DFT results

Q: What does rVV10 give for S_{Se}[0] (site 1 of 2) in Mo3S6Se2V [No. 156] (calculated in a cell of 36 atoms)?
A: The N(E) within ~0.4 eV of EF is 0.169 states/eV per atom, the spin polarisation near the Fermi level is -32.29 %, the net spin magnetic moment per cell is 2.498 μ_B and the maximum atom-resolved spin moment is 0.766 μ_B.

Q: What does PBEsol give for As3In4S4SbSn4 [No. 160]?
A: The N(E) within ~0.4 eV of EF is 0.134 states/eV per atom and the excess enthalpy over a mechanical mixture of R3m InSbSnS and R3m InAsSnS is 1.655 meV per atom.

Task: estimate the r²SCAN result for TaNb4Fe [C2/m].
Answer: N(E) within ~0.4 eV of EF 0.962 states/eV per atom, spin polarisation near the Fermi level -2.04 %, Hill shear modulus 44.35 GPa, VRH Young's modulus 122.4 GPa, maximum atom-resolved spin moment 2.057 μ_B and excess enthalpy over a mechanical mixture of C2/m Ta5Fe and C2/m Nb5Fe 14.02 meV per atom

Task: estimate the BEEF-vdW result for L12 Rh3Ti.
Answer: N(E) within ~0.4 eV of EF 0.950 states/eV per atom

Task: estimate the HISS result for rock-salt MnN (remark: not the ground state).
Answer: N(E) within ~0.4 eV of EF 0.213 states/eV per atom, spin polarisation near the Fermi level 99.45 % and maximum atom-resolved spin moment 3.966 μ_B
When MnN (θ, tetragonally distorted rocksalt, I4/mmm) is measured, the ordered moment is 3.3 μB (for Mn, 298 K, neutron powder diffraction).

Task: estimate the r²SCAN result for Bi_{Mo} in Cr3Si-type AlMo3 (dopant: Bi, 8.33%).
Answer: N(E) within ~0.4 eV of EF 0.620 states/eV per atom

Q: What does MS-PBEl give for As_{Ge} in Ge3TiVZr3 [No. 162] (1 in every 12 substituted)?
A: The N(E) within ~0.4 eV of EF is 0.559 states/eV per atom.

Q: What does r²SCAN give for N_{i}[0] in AgNTi2Zr [No. 123] (calculated in a cell of 30 atoms)?
A: The N(E) within ~0.4 eV of EF is 0.638 states/eV per atom.

Q: What does HISS give for HfAg3S4 [P-43m]?
A: The N(E) within ~0.4 eV of EF is 0.591 states/eV per atom.

Q: What does PBEsol give for Ti_{Al}[0] in AlTi2 [No. 189] (calculated in a cell of 36 atoms)?
A: The N(E) within ~0.4 eV of EF is 0.878 states/eV per atom.

Q: What does r²SCAN give for Ni_{Ir} (site 4 of 5) in Fe3Ir12Mo [No. 123] (dopant: Ni, 4.17%) (remark: not the ground state)?
A: The N(E) within ~0.4 eV of EF is 0.766 states/eV per atom, the spin polarisation near the Fermi level is 19.52 %, the net spin magnetic moment per cell is 23.15 μ_B and the maximum atom-resolved spin moment is 3.239 μ_B.

Q: What does HSE06 give for a two-dimensional (2D) nanosheet of Mo2S6Ta?
A: The N(E) within ~0.4 eV of EF is 0.195 states/eV per atom.